Within r2SCAN meta-GGA, the (307)[010] symmetric tilt grain boundary in C11b WSi2 is found to have a d_min(Si-Si) of 2.29 Å, a shortest Si–W interatomic distance of 2.40 Å and a d_min(W-W) of 3.03 Å.
Within r2SCAN meta-GGA, the Σ5 (001) twist grain boundary in diamond-cubic Si is found to have a nearest-neighbour Si–Si distance of 2.26 Å.